Li3NpPu2Te6 (No. 12) | r2SCAN+rVV10 | b-axis hole effective mass 0.45 mₑ | hole eff. mass (2° from a) 0.54 mₑ | effective hole mass along a direction tilted 2° from the normal to the a–b plane 2.4 mₑ
K2Ce(PO4)2 (No. 141) | r²SCAN | basal-plane hole effective mass 2.0 mₑ | c-axis hole effective mass 6.2 mₑ
Ca7SCl12 (No. 148) | r2SCAN+rVV10 | basal-plane hole effective mass 4.2 mₑ | c-axis hole effective mass 9.6 mₑ
Rb3TbHo2Se6 (No. 12) | r2SCAN+rVV10 | mh* (∥ a) 0.51 mₑ | b-axis hole effective mass 0.51 mₑ | hole effective mass perpendicular to the ab plane 3.5 mₑ
In(HF2)F2 (No. 15) | r2SCAN+rVV10 | mh* (∥ a) 1.3 mₑ | hole effective mass perpendicular to the ab plane 29 mₑ
Ba2GaSbO (No. 11) | r2SCAN+rVV10 | b-axis hole effective mass 0.33 mₑ | hole mass 22° off the bc-plane normal 0.43 mₑ | mh* at 7° from [10−1] 2.1 mₑ
ferrous pseudobrookite (FeTi2O5) | r2SCAN+U | c-axis hole effective mass 15 mₑ | b-axis hole effective mass 25 mₑ | mh* (∥ a) 45 mₑ
Zn2P4O12·8H2O (No. 2) | r²SCAN | mh* at 5° from [111] 5.1 mₑ | mh* at 7° from [10−1] 21 mₑ
C8H12FN7O3 (No. 2) | r2SCAN+rVV10 | effective hole mass along a direction tilted 9° from the normal to the a–b plane 8.3 mₑ | mh* at 5° from [110] 16 mₑ | mh* at 8° from [1−10] 28 mₑ
LaAgSe2 (R-3m) | r2SCAN+rVV10 | basal-plane hole effective mass 0.59 mₑ | c-axis hole effective mass 0.57 mₑ
K2Na2NpO4 (No. 12) | r²SCAN | b-axis hole effective mass 26 mₑ
MgSe2 (Pnnm) | r²SCAN | c-axis hole effective mass 0.38 mₑ | mh* (∥ a) 1.1 mₑ | b-axis hole effective mass 4.7 mₑ
K2SrTh2Mo6O24 (No. 2) | r²SCAN | effective mass of holes at 5° to the b-axis 25 mₑ
KTaSi3O9 (No. 188) | r²SCAN | basal-plane hole effective mass 7.3 mₑ | c-axis hole effective mass 1.1 mₑ
CsPaMoO6 (Imma) | r²SCAN | b-axis hole effective mass 2.0 mₑ | mh* (∥ a) 4.1 mₑ | c-axis hole effective mass 4.7 mₑ
HgNp2Br6 (No. 162) | r2SCAN+rVV10 | basal-plane hole effective mass 15 mₑ | c-axis hole effective mass 9.8 mₑ
C12H8S4 (No. 2) | r2SCAN+rVV10 | mh* at 4° from [011] 2.8 mₑ | mh* at 6° from [101] 8.8 mₑ | mh* at 6° from [110] 13 mₑ
Na4SrSi2Te6 (No. 5) | r2SCAN+rVV10 | b-axis hole effective mass 1.4 mₑ | hole mass 4° off the bc-plane normal 1.7 mₑ | valence-band hole effective mass at an angle of 4° to c 3.5 mₑ
Rb2MgSe2 (No. 72) | r2SCAN+rVV10 | c-axis hole effective mass 1.2 mₑ | b-axis hole effective mass 1.6 mₑ | mh* (∥ a) 7.3 mₑ
Li2SiF6 (P321) | r²SCAN | basal-plane hole effective mass 20 mₑ | c-axis hole effective mass 19 mₑ
Na2Bi(CO3)(PO4) (No. 11) | r²SCAN | b-axis hole effective mass 0.46 mₑ | hole eff. mass (2° from a) 6.2 mₑ | effective hole mass along a direction tilted 2° from the normal to the a–b plane 30 mₑ
NbVCl6 (No. 162) | r2SCAN+U+rVV10 | basal-plane hole effective mass 16 mₑ | c-axis hole effective mass 0.54 mₑ
KNaBeBr4 (No. 11) | r2SCAN+rVV10 | b-axis hole effective mass 0.84 mₑ | mh* at 10° from [101] 6.0 mₑ | mh* at 5° from [10−1] 13 mₑ
Dy(IO3)3 (P21/c) | r²SCAN | valence-band hole effective mass at an angle of 14° to c 3.4 mₑ | b-axis hole effective mass 8.6 mₑ | hole mass 14° off the bc-plane normal 9.1 mₑ